DFT results

| formula | space group | theory | remark | enthalpy of mixing ΔH_mix from the Cmcm end members TiSi and TiGe [meV/atom] |
|---|---|---|---|---|
| Ge1 Si3 Ti4 | Cm | AM05 | doubtful: it includes the strain energy of another functional's geometry | 9.220 |